First-principles data

With r2SCAN+rVV10, we obtain for Pb₂MgCl₆ in #136 an average Bader volume of Pb of 24.4 Å³, an average Bader volume of Mg of 5.6 Å³ and an average Bader volume of Cl of 33.8 Å³.
With r2SCAN meta-GGA, we obtain for Sr7NbSi2N9 in P21/m an average Bader volume of Sr of 17.8 Å³, an average Bader volume of Nb of 12.3 Å³, an average Bader volume of Si of 3.6 Å³ and an average Bader volume of N of 18.6 Å³.
With r2SCAN meta-GGA, we obtain for La₂Rh₅Cu₂In in #127 an average Bader volume of La of 19.0 Å³, an average Bader volume of Rh of 18.9 Å³, an average Bader volume of Cu of 11.8 Å³ and an average Bader volume of In of 17.9 Å³.
Calculations on Tl₄SrCl₆ in #167 with r2SCAN+rVV10 yield an average Bader volume of Tl of 32.0 Å³, an average Bader volume of Sr of 17.5 Å³ and an average Bader volume of Cl of 31.8 Å³.
Calculations on Ni₆Zn₂CN in #123 with r2SCAN meta-GGA yield an average Bader volume of Ni of 10.6 Å³, an average Bader volume of Zn of 12.2 Å³, an average Bader volume of C of 7.7 Å³ and an average Bader volume of N of 7.7 Å³.
Calculations on Na₂Zn₂O₃ in #96 with r2SCAN meta-GGA yield an average Bader volume of Na of 8.6 Å³, an average Bader volume of Zn of 11.4 Å³ and an average Bader volume of O of 16.2 Å³.
Calculations on Cs₂SnP₄O₁₃ in #2 with r2SCAN meta-GGA yield an average Bader volume of Cs of 36.7 Å³, an average Bader volume of Sn of 9.5 Å³, an average Bader volume of P of 2.9 Å³ and an average Bader volume of O of 17.1 Å³.
With r2SCAN+rVV10, we obtain for C₁₂H₂₀Cl₂CuN₄O₁₂ in #2 an average Bader volume of N of 11.2 Å³, an average Bader volume of H of 6.0 Å³, an average Bader volume of Cu of 9.6 Å³, an average Bader volume of C of 8.2 Å³, an average Bader volume of O of 15.3 Å³ and an average Bader volume of Cl of 5.5 Å³.
With r2SCAN meta-GGA, we obtain for Sr₂LaSbO₆ in #14 an average Bader volume of Sr of 17.1 Å³, an average Bader volume of La of 18.0 Å³, an average Bader volume of Sb of 9.0 Å³ and an average Bader volume of O of 15.0 Å³.
With r2SCAN+U+rVV10, we obtain for K₂CuMnBr₆ in #87 an average Bader volume of K of 22.2 Å³, an average Bader volume of Cu of 12.2 Å³, an average Bader volume of Mn of 11.8 Å³ and an average Bader volume of Br of 34.9 Å³.
Calculations on AgInMo₂O₈ in #5 with r2SCAN meta-GGA yield an average Bader volume of Ag of 18.0 Å³, an average Bader volume of In of 11.7 Å³, an average Bader volume of Mo of 9.5 Å³ and an average Bader volume of O of 13.5 Å³.
With r2SCAN meta-GGA, we obtain for Ni₇AlAs₂ in #139 an average Bader volume of Ni of 12.4 Å³, an average Bader volume of Al of 5.2 Å³ and an average Bader volume of As of 15.3 Å³.
With r2SCAN+rVV10, we obtain for C₁₉H₁₄N₂ in #2 an average Bader volume of C of 10.7 Å³, an average Bader volume of H of 6.4 Å³ and an average Bader volume of N of 19.5 Å³.
Calculations on W₂MoSe₂S₄ in #156 with r2SCAN+rVV10 yield an average Bader volume of W of 13.3 Å³, an average Bader volume of Mo of 12.6 Å³, an average Bader volume of Se of 22.9 Å³ and an average Bader volume of S of 22.6 Å³.
Calculations on Ca2CoNi3As4 in P-4m2 with r2SCAN meta-GGA yield an average Bader volume of Ca of 12.9 Å³, an average Bader volume of Co of 13.7 Å³, an average Bader volume of Ni of 13.8 Å³ and an average Bader volume of As of 20.3 Å³.
Calculations on Sr₂SnO₂Se₂ in #12 with r2SCAN meta-GGA yield an average Bader volume of Sr of 18.4 Å³, an average Bader volume of Sn of 13.9 Å³, an average Bader volume of O of 15.1 Å³ and an average Bader volume of Se of 35.0 Å³.
With r2SCAN meta-GGA, we obtain for Mg₈Rh₂Au in #12 an average Bader volume of Mg of 7.0 Å³, an average Bader volume of Rh of 47.3 Å³ and an average Bader volume of Au of 47.2 Å³.
Calculations on NiSiAsP₂ in #8 with r2SCAN meta-GGA yield an average Bader volume of Ni of 11.6 Å³, an average Bader volume of Si of 12.6 Å³, an average Bader volume of As of 21.2 Å³ and an average Bader volume of P of 18.2 Å³.
With r2SCAN meta-GGA, we obtain for Li2Cr2O7·2H2O in Cc an average Bader volume of Li of 3.4 Å³, an average Bader volume of Cr of 7.3 Å³, an average Bader volume of O of 18.7 Å³ and an average Bader volume of H of 1.9 Å³.
With r2SCAN meta-GGA, we obtain for Ag₃In₂Sn in #63 an average Bader volume of Ag of 21.0 Å³, an average Bader volume of In of 22.0 Å³ and an average Bader volume of Sn of 24.5 Å³.
Calculations on CaBiIrO₆ in #163 with r2SCAN meta-GGA yield an average Bader volume of Ca of 11.3 Å³, an average Bader volume of Bi of 17.0 Å³, an average Bader volume of Ir of 10.5 Å³ and an average Bader volume of O of 13.4 Å³.
Calculations on La2PTe in R-3m with r2SCAN+rVV10 yield an average Bader volume of La of 23.5 Å³, an average Bader volume of P of 33.2 Å³ and an average Bader volume of Te of 41.9 Å³.
With r2SCAN meta-GGA, we obtain for EuAg in #62 an average Bader volume of Eu of 24.7 Å³ and an average Bader volume of Ag of 33.0 Å³.
Calculations on Ca₈Mg₂Ni in #12 with r2SCAN meta-GGA yield an average Bader volume of Ca of 21.1 Å³, an average Bader volume of Mg of 70.9 Å³ and an average Bader volume of Ni of 63.0 Å³.